DFT results

r2SCAN+rVV10 predicts that Cs4InSbBr12 in P4/mmm has a hole mass (in the ab plane) of 1.1 m_e.

r2SCAN predicts that tetragonal Ta2Co2AlSb in I-42d has a hole mass (in the ab plane) of 0.63 m_e and a hole mass (along c) of 2.0 m_e.

r2SCAN gives orthorhombic KSb3O4Br2 in Amm2 a hole mass (along b) of 0.80 m_e, a hole mass (along c) of 1.7 m_e and a hole mass (along a) of 18 m_e.

r2SCAN+U gives trigonal SrMoF6 in P312 a hole mass (along c) of 14 m_e.